Gold at an interstitial site in MgO (magnesium oxide) in No. 225 was studied in DD-RSH-CAM (remark: the guest may have taken a host atom's site), where its distance from the Au atom to its nearest neighbour, O (charge -1) equals 2.10 Å.

Gold substituting for zirconium in m-zirconia was studied in DD-RSH-CAM, where its distance from the Au atom to its nearest neighbour, O (charge +1) equals 1.93 Å, its displacement of the Au atom from the lattice site (charge +1) equals 0.30 Å, its distance from the Au atom to its nearest neighbour, O (charge -1) equals 1.94 Å, its displacement of the Au atom from the lattice site (charge -1) equals 0.80 Å, its distance from the Au atom to its nearest neighbour, O (charge -2) equals 2.06 Å and its displacement of the Au atom from the lattice site (charge -2) equals 0.69 Å.

Gold at an interstitial site in bixbyite indium oxide was studied in DD-RSH-CAM, where its distance from the Au atom to its nearest neighbour, O (charge +5) equals 1.99 Å, its distance from the Au atom to its nearest neighbour, O (charge +4) equals 2.00 Å, its distance from the Au atom to its nearest neighbour, O (charge +3) equals 2.00 Å, its distance from the Au atom to its nearest neighbour, O (charge +2) equals 2.00 Å and its distance from the Au atom to its nearest neighbour, O (charge +1) equals 2.00 Å.

Gold substituting for hafnium in HfZrO4 (HZO) in No. 65 was studied in DD-RSH-CAM, where its distance from the Au atom to its nearest neighbour, O (charge +1) equals 1.99 Å, its displacement of the Au atom from the lattice site (charge +1) equals 0.01 Å, its distance from the Au atom to its nearest neighbour, O (charge -1) equals 2.01 Å, its displacement of the Au atom from the lattice site (charge -1) equals 0.00 Å, its distance from the Au atom to its nearest neighbour, O (charge -2) equals 2.17 Å and its displacement of the Au atom from the lattice site (charge -2) equals 0.00 Å.

Within DFT-HSE06, gold substituting for hafnium in monoclinic hafnium oxide is found to have a distance from the Au atom to its nearest neighbour, O (charge -3) of 1.97 Å and a displacement of the Au atom from the lattice site (charge -3) of 1.22 Å.

Gold substituting for zinc in ordered inverse spinel zinc orthostannate in No. 91 (4c site, 4-fold coordinated by oxygen, average site–O distance 1.99 Å) was studied in DFT-HSE06, where its distance from the Au atom to its nearest neighbour, O (charge +3) equals 1.93 Å, its displacement of the Au atom from the lattice site (charge +3) equals 0.98 Å, its distance from the Au atom to its nearest neighbour, O (charge +1) equals 2.05 Å, its displacement of the Au atom from the lattice site (charge +1) equals 0.03 Å, its distance from the Au atom to its nearest neighbour, O (charge 0) equals 1.99 Å and its displacement of the Au atom from the lattice site (charge 0) equals 0.49 Å.

Within DFT-HSE06, gold substituting for zinc in wurtzite zinc oxide is found to have a distance from the Au atom to its nearest neighbour, O (charge +1) of 1.99 Å, a displacement of the Au atom from the lattice site (charge +1) of 0.51 Å, a distance from the Au atom to its nearest neighbour, O (charge 0) of 2.03 Å, a displacement of the Au atom from the lattice site (charge 0) of 0.56 Å, a distance from the Au atom to its nearest neighbour, O (charge -1) of 2.05 Å and a displacement of the Au atom from the lattice site (charge -1) of 0.72 Å.

Within DFT-HSE06, gold at an interstitial site in C-type yttrium oxide (remark: this charge state isn't settled) is found to have a distance from the Au atom to its nearest neighbour, O (charge -2) of 2.40 Å.

Within DFT-r2SCAN, Au on Si's site in alpha-quartz SiO2 in P3221 (remark: this charge state isn't settled) is found to have a distance from the Au atom to its nearest neighbour, O (charge +3) of 1.91 Å, a displacement of the Au atom from the lattice site (charge +3) of 1.70 Å, a distance from the Au atom to its nearest neighbour, O (charge +2) of 1.91 Å, a displacement of the Au atom from the lattice site (charge +2) of 1.59 Å, a distance from the Au atom to its nearest neighbour, O (charge +1) of 1.91 Å and a displacement of the Au atom from the lattice site (charge +1) of 0.10 Å.

Within DD-RSH-CAM, gold at an interstitial site in anatase titanium dioxide in No. 141 (remark: this charge state isn't settled) is found to have a distance from the Au atom to its nearest neighbour, O (charge +3) of 1.96 Å and a distance from the Au atom to its nearest neighbour, O (charge +1) of 2.04 Å.